Computed values

B2GP-PLYP-D3(BJ)//ωB97X-D3(BJ) predicts that the gas-phase dissociative electron attachment e⁻ + Cu(nacnac)(NH3) → Cu(NH3)⁻ (as loosely held pieces) + nacnac (nacnac: N,N'-dimethyl-2,4-pentanediiminato) (remark: not checked against measurements; spin-contaminated) has a thermochemical threshold at 0 K of 3.28 eV.
binary-encounter-Bethe (BEB) theory on G0W0 levels//ωB97X-D3(BJ) predicts that gaseous MnCp(CO)2(CNMe) (name: dicarbonyl(cyclopentadienyl)(methyl isocyanide)manganese) (remark: not checked against measurements) has a peak electron-impact total ionization cross section (TICS) of 29.7 Å² and an electron energy at the peak of the ionisation cross section of 82 eV.